Simulation summary

## α-cristobalite SiO2(101) slab bearing 4.9 single silanols (≡Si-OH) per square nanometer of surface, band of the Ta-O stretch of OH bonded to Ta (mixed with the bend of OH bonded to Ta; the higher in wavenumber of 2 such; one mode per cell) at the reacting site before the step Ta-O-H* + HfCl4 → Ta-O-HfCl3* + HCl (earlier: TaCl5 binds at O-H and loses Cl as HCl, then H2O replaces the grafted group's Cl with OH, releasing HCl (four times)), 1.6 nm² cell
rev-vdW-DF2 results
remark: such values missed their lab check in r2SCAN+rVV10
harmonic wavenumber: 715 cm-1